DFT results

At the DFT-r2SCAN level, tetragonal AgCdF6In (No. 102) shows an E_above_hull of 33 meV/atom, a cohesive energy of the solid of 3.60 eV/atom and a density of 5.32 g/cm³.